r²SCAN+rVV10 gives CdNbO3Cl (Pnma) a net magnetic moment μ of 0.00 μ_B/atom.

r²SCAN gives Tm3Sb5O12 (I-43m) a shear modulus of 49 GPa and an elastic modulus of 122 GPa.

r²SCAN predicts that the (105) NdGeSi surface (Imma) has a specific surface energy of 0.55 J/m^2.

r²SCAN gives Zr4AlGe7 (I-4m2) a minimum over directions of the phonon-limited resistivity ρ at 300 K (r2SCAN, with SOC correction if any) of 22.38 micro-ohm cm.